Computed values

crystal & symmetry & functional & result \\
\hline
MgCa$_{4}$S$_{5}$ & R$\bar{3}$m, No. 166 & the study of doping limits (r2SCAN, against HSE06's band edges) & n-type doping limit (E$_{CBM}$ − E$_{F}$) -0.32 eV \\
AlNaTe$_{2}$ & I4/mcm, No. 140 & the study of doping limits (r2SCAN, against HSE06's band edges) & n-type doping limit (E$_{CBM}$ − E$_{F}$) 0.83 eV \\
Hg2SiTe4 & I-4 & the study of doping limits (r2SCAN+rVV10, against HSE06's band edges) & n-type doping limit (E$_{CBM}$ − E$_{F}$) 0.13 eV; p-type pinning energy relative to the VBM 0.07 eV \\
W$_{3}$Te$_{2}$Se$_{4}$ & C2/c, No. 15 & the study of doping limits (r2SCAN+rVV10, against HSE06's band edges) & n-type doping limit (E$_{CBM}$ − E$_{F}$) -0.88 eV \\
ordered Hg$_{0.8}$Zn$_{0.2}$Te & R3m, No. 160 & the study of doping limits (r2SCAN+rVV10, against HSE06's band edges) & n-type doping limit (E$_{CBM}$ − E$_{F}$) -0.43 eV; p-type pinning energy relative to the VBM -0.53 eV \\
Ga$_{2}$Y$_{4}$O$_{9}$ & P2$_{1}$/c, No. 14 & the study of doping limits (r2SCAN, against HSE06's band edges) & n-type doping limit (E$_{CBM}$ − E$_{F}$) 1.14 eV; p-type pinning energy relative to the VBM 1.28 eV \\
SnPt$_{2}$Hf$_{2}$Ge & I$\bar{4}$2d, No. 122 & the study of doping limits (r2SCAN+rVV10, against HSE06's band edges) & n-type doping limit (E$_{CBM}$ − E$_{F}$) -0.21 eV \\
C (carbon) & Fd$\bar{3}$m, No. 227 & the study of doping limits (r2SCAN, against HSE06's band edges) & n-type doping limit (E$_{CBM}$ − E$_{F}$) -1.04 eV; p-type pinning energy relative to the VBM -2.45 eV \\
tetragonal TlInSe2 & I4/mcm & the study of doping limits (r2SCAN+rVV10, against HSE06's band edges) & n-type doping limit (E$_{CBM}$ − E$_{F}$) -0.22 eV \\
Pr$_{4}$O$_{3}$I$_{4}$ & Pmm2, No. 25 & the study of doping limits (r2SCAN+rVV10, against HSE06's band edges) & n-type doping limit (E$_{CBM}$ − E$_{F}$) -0.21 eV \\
In$_{2}$CdCu$_{2}$Se$_{5}$ & Cm, No. 8 & the study of doping limits (r2SCAN+rVV10, against HSE06's band edges) & n-type doping limit (E$_{CBM}$ − E$_{F}$) -0.13 eV; p-type pinning energy relative to the VBM 0.04 eV \\
AlIn$_{2}$Li$_{3}$Te$_{6}$ & I$\bar{4}$2d, No. 122 & the study of doping limits (r2SCAN+rVV10, against HSE06's band edges) & n-type doping limit (E$_{CBM}$ − E$_{F}$) 0.63 eV \\
gamma-Ca2SiO4 & Pnma & the study of doping limits (r2SCAN, against HSE06's band edges) & n-type doping limit (E$_{CBM}$ − E$_{F}$) 0.00 eV; p-type pinning energy relative to the VBM 0.61 eV \\
cubic potassium bismuthate & Pn$\bar{3}$, No. 201 & the study of doping limits (r2SCAN, against HSE06's band edges) & n-type doping limit (E$_{CBM}$ − E$_{F}$) -1.35 eV; p-type pinning energy relative to the VBM 1.89 eV \\
CuAg$_{2}$AsS$_{4}$ & I$\bar{4}$2m, No. 121 & the study of doping limits (r2SCAN, against HSE06's band edges) & n-type doping limit (E$_{CBM}$ − E$_{F}$) 0.21 eV \\
Ba2ScInTeSe4 & Cmc21 & the study of doping limits (r2SCAN+rVV10, against HSE06's band edges) & n-type doping limit (E$_{CBM}$ − E$_{F}$) 0.10 eV \\
PtNaKSiTe$_{4}$ & I4/mcm, No. 140 & the study of doping limits (r2SCAN+rVV10, against HSE06's band edges) & n-type doping limit (E$_{CBM}$ − E$_{F}$) 1.38 eV \\
CdSb$_{2}$O$_{6}$ & P2, No. 3 & the study of doping limits (r2SCAN+rVV10, against HSE06's band edges) & n-type doping limit (E$_{CBM}$ − E$_{F}$) -0.69 eV; p-type pinning energy relative to the VBM 2.02 eV \\
W$_{3}$Zn$_{3}$O$_{8}$ & P2$_{1}$3, No. 198 & the study of doping limits (r2SCAN, against HSE06's band edges) & n-type doping limit (E$_{CBM}$ − E$_{F}$) 0.80 eV; p-type pinning energy relative to the VBM -1.11 eV \\
ZrCu$_{2}$Sr$_{2}$Se$_{5}$ & C2/m, No. 12 & the study of doping limits (r2SCAN, against HSE06's band edges) & n-type doping limit (E$_{CBM}$ − E$_{F}$) -0.18 eV; p-type pinning energy relative to the VBM -0.08 eV \\
InBa$_{2}$SbSe$_{5}$ & Cmc2$_{1}$, No. 36 & the study of doping limits (r2SCAN+rVV10, against HSE06's band edges) & n-type doping limit (E$_{CBM}$ − E$_{F}$) 0.36 eV \\